compound  space group  system  theory  remark  result
BSe  Fmm2  -  DD-r²SCANH  -  computed E<sub>g</sub> (direct) 4.190 eV
Zn₆SeSTe₄  I222, orthorhombic  (010) biaxial strain, ε = -2.4%  r2SCAN meta-GGA  -  wavenumber of the lowest-lying optical phonon at the Brillouin zone centre (negative if imaginary) 49.85 1/cm
MoS<sub>4</sub>Sn  I-4  -  mBEEF  doubtful: the gap is so narrow that the bands may be inverted  electron effective mass m* 0.50 m_e
ordered Zr<sub>0.25</sub>Ti<sub>0.75</sub>Si  Cm  uniaxial strain ∥ [100]: +1%  r²SCAN+D3(BJ)  -  electronic density of states near the Fermi level (within about 0.2 eV) 0.347 states/eV per atom; energy relative to the unstrained structure 0.783 meV/atom; uniaxial normal stress (compression negative) 1.706 GPa
Ba3SiO5  I4/mcm  -  r2SCAN meta-GGA  -  low-frequency dielectric constant 22.8
MgO<sub>4</sub>Rb<sub>2</sub>Si  I-42m  -  mBJ  -  electron effective mass m* 0.51 m_e
Br<sub>2</sub>ClRb<sub>3</sub>  Cmcm  -  SevenNet-l3i5 (machine-learned potential)  -  Hill shear modulus 6.56 GPa; VRH Young's modulus 16.73 GPa; ν<sub>H</sub> 0.275; speed of sound (longitudinal, polycrystalline) 2.666 km/s; speed of sound (shear waves, polycrystal) 1.485 km/s; Debye temperature derived from elastic moduli 141.6 K
AsPdY  F-43m  keeping the YPdSb lattice  r2SCAN meta-GGA  -  wavenumber of the lowest-lying optical phonon at the Brillouin zone centre (negative if imaginary) 102.6 1/cm